Simulation summary

Crystal, Space group, Case, Method, Longest distance from Co to its first shell of neighbours [Å], Strain normal to the (001) plane [%]
Ru3RhCo2Al6, Cm, -2.4% biaxial strain in the (001) plane, DFT (PBEsol), 2.538, 1.581